First-principles data

Q: What does r²SCAN give for migration of the cadmium interstitial in V2AlC (P63/mmc, no. 194)?
A: The magnetic moment of Cd (in the lowest state) is 0 μB, the relaxation volume (in the lowest state) is 21.0 Å³, the shortest Cd-V distance (in the lowest state) is 2.75 Å and the shortest Cd-Al distance (in the lowest state) is 2.87 Å.